Computed values

compound  symmetry  method  remark  result  lab value
FePd4In  C2/m, monoclinic  r²SCAN  -  net moment 0.63 μB/atom  -
La2Pd9Al  Cmmm, orthorhombic  r²SCAN  -  electrons per atom (filled shells, Al 3p) 2.0; band centre from the Fermi level (filled shells, Al 3p) -3.29 eV  -
Ba2La3S6  C2/m, monoclinic  r²SCAN+rVV10  metallic, and in good metals electrons carry most of the heat  bulk over shear modulus 1.87; longitudinal sound speed 4.49 km/s; transverse sound speed 2.51 km/s; mean sound speed 2.79 km/s; Debye temperature 265 K; minimum lattice thermal conductivity 0.54 W/(m K)  -
KBr  Pm-3m  r²SCAN+rVV10 shifted to the HSE06 gap  -  refractive index at long wavelengths 1.70; electronic permittivity 2.90; refractive index at 589 nm 1.73; Abbe number 38; onset of direct absorption at 1 per μm 5.64 eV; calculated onset above band gap 0.32 eV  KBr (Fm-3m): refractive index 1.53 (infrared window), electronic permittivity 2.39 (298 K)
MgAlF5  Immm  r²SCAN  -  calculated band gap 7.92 eV  -
NiVO4  C2/m  r²SCAN+U  -  bulk over shear modulus 2.34; longitudinal sound speed 6.88 km/s; transverse sound speed 3.59 km/s; mean sound speed 4.02 km/s; Debye temperature 536 K; minimum lattice thermal conductivity 1.6 W/(m K)  -
Sr2Pd3InSn4  P-4m2, tetragonal  r²SCAN  -  resistivity times mean free path along worst axis 28.1 ×10⁻¹⁶ Ω m²  -
LaWO4Cl  Pnma  r²SCAN  -  electron mass (along c) 0.80 m_e; electron mass (along b) 2.2 m_e  -